Simulation summary

HSE06 gives monoclinic La₂Dy₄O₉ (space group Cm) (remark: 4f levels left out) a theoretical band gap of 4.96 eV.

HSE06 gives hexagonal CsPaS₃ (space group P6₃/mmc) a theoretical band gap of 2.16 eV.